transition structure for Ir(C2H5)ClI(CO)3 formation from IrCl(CO)3 and CH3CH2I by gas-phase oxidative addition, singlet-state reaction; ωB97X-D3(BJ); C···I separation in the bond undergoing cleavage 2.63 Å; Mayer bond order of the breaking C–I bond 0.61; forming Ir–C bond length 2.72 Å; MBO of the forming Ir–C bond 0.26; forming Ir–I bond length 2.76 Å; MBO of the forming Ir–I bond 0.46